compound; case; method; result
gaseous InMe2(NSi2H6); name: (disilylamido)dimethylindium; ωB97M-V//ωB97X-D3(BJ); "In 5p contribution to the orbital occupied by the extra electron at the optimized anion geometry 46 %; In 5s contribution to the orbital occupied by the extra electron at the optimized anion geometry 23 %; C 2p contribution to the orbital occupied by the extra electron at the optimized anion geometry 12 %; H 1s contribution to the orbital occupied by the extra electron at the optimized anion geometry 4 %; contribution from outside the free atoms' occupied shells to the extra electron's orbital in the optimised anion 6 %; r_rms (added-electron orbital, anion at its optimized geometry) 2.2 Å"
gaseous InH(OMe)2; name: hydridodimethoxoindium; ωB97M-V//ωB97X-D3(BJ); "In 5p contribution to the orbital occupied by the extra electron at the optimized anion geometry 42 %; In 5s contribution to the orbital occupied by the extra electron at the optimized anion geometry 26 %; O 2p contribution to the orbital occupied by the extra electron at the optimized anion geometry 14 %; H 1s contribution to the orbital occupied by the extra electron at the optimized anion geometry 10 %; contribution from outside the free atoms' occupied shells to the extra electron's orbital in the optimised anion 6 %; r_rms (added-electron orbital, anion at its optimized geometry) 2.0 Å"
gaseous InH(NH2)2; name: diamidohydridoindium; ωB97M-V//ωB97X-D3(BJ); "In 5p contribution to the orbital occupied by the extra electron at the optimized anion geometry 44 %; In 5s contribution to the orbital occupied by the extra electron at the optimized anion geometry 22 %; N 2p contribution to the orbital occupied by the extra electron at the optimized anion geometry 18 %; H 1s contribution to the orbital occupied by the extra electron at the optimized anion geometry 7 %; contribution from outside the free atoms' occupied shells to the extra electron's orbital in the optimised anion 9 %; r_rms (added-electron orbital, anion at its optimized geometry) 2.3 Å"
gaseous In(O)H; name: hydridooxoindium; ωB97M-V//ωB97X-D3(BJ); "In 5p contribution to the orbital occupied by the extra electron at the optimized anion geometry 37 %; In 5s contribution to the orbital occupied by the extra electron at the optimized anion geometry 29 %; H 1s contribution to the orbital occupied by the extra electron at the optimized anion geometry 15 %; O 2p contribution to the orbital occupied by the extra electron at the optimized anion geometry 11 %; contribution from outside the free atoms' occupied shells to the extra electron's orbital in the optimised anion 7 %; r_rms (added-electron orbital, anion at its optimized geometry) 2.1 Å"
gaseous InMe(iPr); name: isopropyl(methyl)indium; ωB97M-V//ωB97X-D3(BJ); "In 5p contribution to the orbital occupied by the extra electron at the optimized anion geometry 38 %; In 5s contribution to the orbital occupied by the extra electron at the optimized anion geometry 27 %; C 2p contribution to the orbital occupied by the extra electron at the optimized anion geometry 20 %; H 1s contribution to the orbital occupied by the extra electron at the optimized anion geometry 5 %; contribution from outside the free atoms' occupied shells to the extra electron's orbital in the optimised anion 5 %; r_rms (added-electron orbital, anion at its optimized geometry) 2.3 Å"
gaseous InEt3; name: triethylindium; ωB97M-V//ωB97X-D3(BJ); "In 5p contribution to the orbital occupied by the extra electron at the optimized anion geometry 57 %; In 5s contribution to the orbital occupied by the extra electron at the optimized anion geometry 17 %; C 2p contribution to the orbital occupied by the extra electron at the optimized anion geometry 11 %; H 1s contribution to the orbital occupied by the extra electron at the optimized anion geometry 5 %; contribution from outside the free atoms' occupied shells to the extra electron's orbital in the optimised anion 7 %; r_rms (added-electron orbital, anion at its optimized geometry) 2.3 Å"
gaseous InCl(NMe2)2; name: chlorobis(dimethylamido)indium; ωB97M-V//ωB97X-D3(BJ); "In 5p contribution to the orbital occupied by the extra electron at the optimized anion geometry 31 %; In 5s contribution to the orbital occupied by the extra electron at the optimized anion geometry 29 %; N 2p contribution to the orbital occupied by the extra electron at the optimized anion geometry 19 %; Cl 3p contribution to the orbital occupied by the extra electron at the optimized anion geometry 7 %; contribution from outside the free atoms' occupied shells to the extra electron's orbital in the optimised anion 6 %; r_rms (added-electron orbital, anion at its optimized geometry) 2.2 Å"
gaseous In(SiH3)2; name: bis(silyl)indium; ωB97M-V//ωB97X-D3(BJ); "In 5p contribution to the orbital occupied by the extra electron at the optimized anion geometry 36 %; In 5s contribution to the orbital occupied by the extra electron at the optimized anion geometry 30 %; Si 3p contribution to the orbital occupied by the extra electron at the optimized anion geometry 17 %; H 1s contribution to the orbital occupied by the extra electron at the optimized anion geometry 8 %; Si 3s contribution to the orbital occupied by the extra electron at the optimized anion geometry 4 %; contribution from outside the free atoms' occupied shells to the extra electron's orbital in the optimised anion 5 %"